Simulation summary

[DFT-PBE] monoclinic La2YScO6 (Pm) (remark: doubtful: the cell and its end members may not have kept one structure): ΔE_mix vs. P21/m LaYO3 and P21/m LaScO3 = 29.51 meV/atom